Simulation summary

A (001)-oriented surface of triclinic Mo5KSeS9 [P-1] (slab: large) was studied in RPBE, where its E_ads(H) from RPBE equals 0.00 eV, its OH adsorption energy (RPBE) equals 1.18 eV and its energy of adsorption of H minus that of OH using the Hammer–Hansen–Nørskov revised PBE (RPBE) functional equals -1.18 eV. The (001) surface of Ti2MnCu2Cd2 [I4/mmm] (slab: large) was studied in RPBE, where its E_ads(H) from RPBE equals 0.49 eV. Within RPBE, a (100)-oriented surface of monoclinic OsRe8SiAs20 [C2/m] is found to have an E_ads(H) from RPBE of 0.11 eV. Within RPBE, a (10-10)-oriented surface of hexagonal WC [P-6m2] is found to have an E_ads(H) from RPBE of -1.35 eV.